| Crystal | Symmetry | Theory | Result |
|---|---|---|---|
| GeAsSe | Amm2 | HSE06 hybrid DFT | calculated energy band gap 0.9 eV |
| orthorhombic titanium iridium boride Ti2IrB2 | Cmmm | phonons alone in PBEsol, at 300 K | electron mean free path at 300 K 6.2 nm |